1. Cd₃Mg₂Se₄Te in R3m, #160: r2SCAN D_calc 4.731 g/cc, mean distance to the closest neighbouring atom 2.645 Å, unit cell dimension a 4.348 Å, c-axis lattice parameter 53.34 Å, average distance from the Mg site to its 4 nearest neighbors 2.638 Å
2. L12 TiPt3 in Pm-3m, -0.5% uniaxial strain along [001]: r2SCAN D_calc 17.47 g/cc, mean distance to the closest neighbouring atom 2.768 Å, minimum first-shell distance around Ti 2.768 Å, longest Ti bond length in the first coordination shell 2.778 Å, mean strain normal to the load axis 0.181 %
3. NiAgAs in F-43m: PBEsol D_calc 8.387 g/cc, mean distance to the closest neighbouring atom 2.495 Å, unit cell dimension a 5.761 Å, average distance from the Ag site to its 4 nearest neighbors 2.495 Å
4. Sr₂LiO₂I in R3̄m, #166: PBEsol D_calc 4.081 g/cc, mean distance to the closest neighbouring atom 2.267 Å, unit cell dimension a 3.964 Å, c-axis lattice parameter 30.60 Å, average distance from the Li site to its 2 nearest neighbors 1.785 Å
5. In₆TeSe₂S₃ in P3m1, #156: HSE06+D3 D_calc 5.020 g/cc, mean distance to the closest neighbouring atom 2.613 Å, unit cell dimension a 3.997 Å, c-axis lattice parameter 25.60 Å, average distance from the In site to its 4 nearest neighbors 2.657 Å
6. LaInGeN₂O₂ in P3m1, #156: r2SCAN D_calc 5.628 g/cc, mean distance to the closest neighbouring atom 2.022 Å, unit cell dimension a 3.785 Å, c-axis lattice parameter 9.191 Å, average distance from the In site to its 7 nearest neighbors 2.368 Å
7. Nb4N3 in R-3m: r2SCAN D_calc 8.183 g/cc, mean distance to the closest neighbouring atom 2.180 Å, unit cell dimension a 3.111 Å, c-axis lattice parameter 30.05 Å, first-shell ⟨d⟩ at the Nb site 2.195 Å; vs expt.: NbN0.75 (alloy, γ, I4/mmm): density 8.32 g/cm³ (pycnometric)
8. bcc W: r2SCAN D_calc 19.19 g/cc, mean distance to the closest neighbouring atom 2.744 Å, unit cell dimension a 3.169 Å, average distance from the W site to its 8 nearest neighbors 2.744 Å; vs expt.: density 19.3 g/cm³ (cubic), a = 3.165 Å (bcc, 298 K)